Computed values

DFT-r2SCAN run on Hg2Pr (P6/mmm, #191) finished: V/N = 25.8 A^3/atom
r²SCAN+rVV10 run on MgHgSe2 (P-4m2) finished: m_h* along the heaviest direction = 1.07 m0, separation ΔE between the top valence band and the next lower band at the hole band edge = 0.00 eV, closest approach in energy of the next band to the lowest conduction band in the vicinity of the CBM = 2.62 eV, minimum energy spacing between the highest and second-highest valence bands near the band edge = 0.00 eV
DFT-r2SCAN run on YNiZn (P-62m) finished: V/N = 17.6 A^3/atom
r²SCAN+rVV10 run on ZrK2H6 (P-62m, #189) finished: density ρ = 2.56 g/cm^3, energy above the convex hull of competing phases = -89 meV per atom, atomization energy per atom = 2.87 eV per atom
DFT-r2SCAN run on VAgCaO4 (Cmcm, #63) finished: m_h* along the heaviest direction = 4.33 m0, separation ΔE between the top valence band and the next lower band at the hole band edge = 0.31 eV, closest approach in energy of the next band to the lowest conduction band in the vicinity of the CBM = 0.10 eV, minimum energy spacing between the highest and second-highest valence bands near the band edge = 0.00 eV, energy separation between the CBM and the opposite-spin conduction band edge = 0.00 eV, absolute VBM offset between spin channels = 0.00 eV
r²SCAN+rVV10 run on ZrCu2Cl6 (P-3, #147) finished: heat of formation = -1.47 eV per atom
DFT-r2SCAN run on VCsB2O6 (Cc, #9) finished: hydrostatic piezoelectric coefficient d_h = 13.2 pC/N, maximum shear-mode piezoelectric charge coefficient = 23.2 pC/N, maximum thickness-shear electromechanical coupling coefficient k² = 6.7 %
r²SCAN+rVV10 run on SnZrCs2Te4 (P2/c, #13) finished: density ρ = 5.42 g/cm^3, energy above the convex hull of competing phases = 9 meV per atom, atomization energy per atom = 3.64 eV per atom
DFT-r2SCAN run on BaTl2O4 (Pnma, #62) finished: V/N = 15.5 A^3/atom
r²SCAN+rVV10, averaged at 300 K run on LiSrSb (P63/mmc) finished: average hole effective mass = 0.312 m0
DFT-PBEsol run on NiMo5Ge2 (I4/mcm, #140), compare: mixture finished: V_PBEsol = 14.30 A^3/atom, E_f (PBEsol) = -0.144 eV per atom
r²SCAN, of the electrons alone, at long wavelengths run on BeCdSi2O6 (C222, #21) finished: index of refraction (n) = 1.631, optical anisotropy Δn = 0.074
DFT-PBEsol run on Sr2Ru2Rh3B4 (Fmmm) finished: calculated band-gap energy = 0.00 eV
DFT-r2SCAN run on RbAu5 (P6/mmm) finished: density ρ = 13.48 g/cm^3, energy above the convex hull of competing phases = -43 meV per atom, atomization energy per atom = 3.19 eV per atom, DOS(E_F) = 0.22 per eV per atom
DFT-r2SCAN run on BeLaSi3 (I4mm, #107) finished: heat of formation = -0.25 eV per atom
r²SCAN+rVV10 run on RhLiNa2H6 (P-3m1, #164) finished: magnetic moment per atom = 0.00 μ_B/atom
DFT-HSE06 run on Tl2MgC2O6 (R-3m, #166) finished: electronic dielectric constant = 3.10, frequency of the lowest Γ-point optical mode = -110 cm⁻¹, max. Gamma-point phonon frequency (incl. LO/TO splitting) = 1563 cm⁻¹
linear response in PBEsol run on ScYSe2 (R-3m, #166) finished: electron-phonon coupling constant = 0.87
DFT-r2SCAN run on MgS2 (Pnnm, #58) finished: heat of formation = -1.08 eV per atom
DFT-PBEsol run on Zr2CSb (P63/mmc), wavelength: 450, thickness: 10 finished: minimum plasma energy over polarizations = 4.15 eV, R(450 nm) = 48 %, LSPR quality factor −ε′/ε″ (λ = 450 nm) = 0.02, perceptual lightness L* = 76, a* (redness/greenness) = 0.00, b* color value (+ yellow, − blue) = 2
r²SCAN+rVV10 run on BiTl3Li (I4mm, #107) finished: heat of formation = -0.13 eV per atom
DFT-PBEsol run on Mo2Th2C3 (C2/m, #12) finished: heat of formation = -0.32 eV per atom
DFT-r2SCAN run on AgScS2 (Fd-3m) finished: electronic dielectric constant = 8.07, frequency of the lowest-lying optical mode = 21 cm⁻¹, max. Gamma-point phonon frequency (incl. LO/TO splitting) = 349 cm⁻¹, frequency ω for in-phase motion of silver and its periodic copies = 55 cm⁻¹
DFT-r2SCAN run on lead bromide chloride (P2_1/m, #11) finished: density ρ = 5.64 g/cm^3, energy above the convex hull of competing phases = 16 meV per atom
r²SCAN, averaged at 300 K run on Ga2Be2O5 (C222_1, #20) finished: average hole effective mass = 3.61 m0
phonons alone in PBEsol, at 300 K run on CuLaSb2 (P4/nmm, #129) finished: electron mean free path λ (300 K) = 7.5 nm
Boltzmann equation in PET-MAD, on a structure that the potential relaxed and DFT didn't run on Pt3Pb2O8 (R-3m, #166), temperature: 300 finished: mean lattice thermal conductivity κ_L at 300 K (BTE, machine learning potential) = 7.37 W/mK, largest principal value of the lattice thermal conductivity tensor at 300 K (machine learning interatomic potential, phonon BTE) = 9.79 W/mK, lattice thermal conductivity along the least conductive direction at 300 K (BTE, machine-learned potential) = 2.53 W/mK, lattice thermal conductivity anisotropy ratio κ_max/κ_min at 300 K (BTE, machine-learned potential) = 3.87, average isotopically pure lattice thermal conductivity at 300 K (BTE, machine-learning potential) = 7.40 W/mK, MLIP-BTE average phonon linewidth normalized by frequency at 300 K = 1.2 %
DFT-HSE06 run on CuSbTe2 (R3m) finished: V/N = 29.1 A^3/atom
DFT-r2SCAN run on KGeIO6 (P312, #149) finished: magnetic moment per atom = 0.00 μ_B/atom
r²SCAN+D4 run on MoTaSe3Cl (P3m1, #156) finished: V/N = 20.9 A^3/atom
PBEsol, for the best-conducting or the mean polarisation run on Al4Li4Si3 (Immm, #71), wavelength: 300, thickness: 10 finished: energy of the first plasmon for the polarisation of highest conductivity or averaged over polarisations = 14.58 eV
DFT-r2SCAN run on TaTl3O4 (P6_3/m, #176) finished: heat of formation = -1.81 eV per atom